Computed values

| crystal | space group | system | experiment | method | remark | result |
|---|---|---|---|---|---|---|
| TaNb<sub>2</sub>Au<sub>6</sub> | R-3m, No. 166 | at 2 GPa | - | OFR2 | - | volume 16.7 Å³/atom |
| Ga<sub>2</sub>AlP<sub>2</sub>As | P-3m1, No. 164 | at 6 GPa | - | DFT (PBEsol) | - | calculated band gap 0.00 eV |
| ZrAgSn | I4mm, No. 107 | - | - | HISS | - | volume 20.9 Å³/atom |
| WAl | P4/nmm, No. 129 | - | - | hybrid DFT (HSE06) | - | volume 15.3 Å³/atom |
| ordered In<sub>0.25</sub>Al<sub>0.75</sub>As | P-43m, No. 215 | +0.8% uniaxial strain along [001] | - | PET-MAD-S 1.6 (machine-learned potential) | - | energy relative to the unstrained cell 0.377 meV/atom; uniaxial stress, positive in tension 0.570 GPa |
| BaGe<sub>2</sub>I<sub>6</sub> | R-3m, No. 166 | - | - | hybrid DFT (HSE06) | - | calculated band gap 2.43 eV |
| AgSn2Te3 | Immm | - | - | hybrid DFT (HSE06) | - | bulk modulus 50 GPa |
| VSe | P63/mmc | +1% uniaxial strain along [0001] | - | SCAN | not the ground state | net moment 1.50 μB/atom |
| Al3PAs2 | I-4m2 | +1.6% biaxial strain in the (110) plane | - | DFT (PBEsol) | without LO-TO splitting | top optical phonon 418 cm-1 |
| zinc blende cadmium(II) sulfide | F-43m, No. 216 | +1.5% uniaxial strain along [111] | unstrained CdS (sphalerite, F-43m): band gap 2.42 eV (298 K) | GW (G₀W₀@HSE06) | - | calculated smallest direct gap 2.449 eV |
| lanthanum(II) bromide | R3m, No. 160 | +1.2% biaxial strain in the (0001) plane | - | vdW-DF3-opt1 | - | mean Fermi velocity 1.076 10⁵ m/s; energy relative to the unstrained cell 1.566 meV/atom; mean in-plane stress, positive in tension 0.630 GPa |
| Si2CGe | Fmm2 | - | - | MS-PBEl | - | calculated band gap 0.00 eV |
| FrInS2 | C2/c | - | - | r2SCAN+D3(BJ) | - | static permittivity 8.0 |
| 3C-aluminium nitride | - | -1% uniaxial strain along [110] | unstrained AlN (wurtzite, P63mc): refractive index 2.2 (300 K); unstrained AlN (zinc blende, F-43m): electronic permittivity 4.2 | DFT (PBEsol) | - | lowest optical phonon at the zone centre (negative if imaginary) 651.6 cm⁻¹; mean electronic relative permittivity 4.643; long-wavelength refractive index (mean over directions) 2.155 |
| zirconium nickel stannide | P6<sub>3</sub>mc, No. 186 | on the lattice of ZrPdSn | - | hybrid DFT (HSE06) | - | density of states within about 0.2 eV of the Fermi level 0.163 states/eV per atom |
| Al<sub>2</sub>SSe<sub>2</sub> | Cc, No. 9 | -2% biaxial strain in the (010) plane | - | DFT (LDA) | - | energy relative to the unstrained cell 4.787 meV/atom; mean in-plane stress, positive in tension -1.669 GPa |
| ZrRuNiAl | F-43m, No. 216 | - | - | DFT (LDA) | - | energy of formation -0.61 eV/atom |
| La2Ni2Sn | Immm | - | - | BEEF-vdW | - | energy of formation -0.57 eV/atom |
| Cs<sub>2</sub>Rb<sub>3</sub>LiF<sub>6</sub> | C2, No. 5 | - | - | DFT (r2SCAN) | without LO-TO splitting | top optical phonon 421 cm-1 |
| ordered Cd<sub>0.75</sub>Mg<sub>0.25</sub>Se<sub>0.75</sub>Te<sub>0.25</sub> | P3m1, No. 156 | - | - | DFT (PBEsol) | - | elastic Debye temperature 178.7 K |
| HfPd<sub>6</sub>Cd | P4/mmm, No. 123 | - | - | DFT (r2SCAN) | - | density 12.15 g/cm³; mean distance to the nearest neighbour 2.795 Å; lattice constant a 3.974 Å; lattice constant c 8.042 Å; mean distance from the Cd site to its 12 nearest neighbours 2.845 Å |
| CaZrP | P4/nmm, No. 129 | - | - | OFR2 | - | energy of formation -1.01 eV/atom |
| CsCaLaCl6 | P312 | - | - | r2SCAN+SOC | - | volume 38.4 Å³/atom |
| GeSi5N8 | F-43m | +0.8% uniaxial strain along [111] | - | GFN1-xTB (tight binding) | - | energy relative to the unstrained cell 0.823 meV/atom; uniaxial stress, positive in tension 3.566 GPa |